Calculated properties

[Stillinger-Weber (force field)] Zn3HgS3Te in P3m1, trigonal: volume = 23.4 Å³/atom
[DFT (LDA)] In6AlGaPtO8 in F-43m: volume = 14.2 Å³/atom
[DFT (PBEsol)] Zn4HgTe5 in R3m, rhombohedral: volume = 29.2 Å³/atom
[DFT (r2SCAN)] Mg2SeTe in R3m, rhombohedral: volume = 29.9 Å³/atom
[DFT (PBEsol)] ZnCd4Se3STe in C2, monoclinic: volume = 27.3 Å³/atom
[DFT (PBEsol)] Al2Sr in P6/mmm, hexagonal: volume = 25.6 Å³/atom
[DFT (PBEsol)] In3AlLa4Se8 in Cm, monoclinic: volume = 25.2 Å³/atom
[SevenNet-l3i5 (machine-learned potential)] BiAcLi2RbSb in C2/m, monoclinic: volume = 34.1 Å³/atom
[DFT (PBEsol)] LiCuZnHfS4 in P222: volume = 19.9 Å³/atom
[DFT (PBEsol)] Ni3AlRh4Mo8 in I4/mmm, tetragonal: volume = 13.8 Å³/atom
[DFT (r2SCAN)] Cd2MgS2Se in Imm2, orthorhombic: volume = 25.6 Å³/atom
[MACE-MPA-0 (machine-learned potential)] Al6Cu2Ir3Co3 in Pm, monoclinic: volume = 13.6 Å³/atom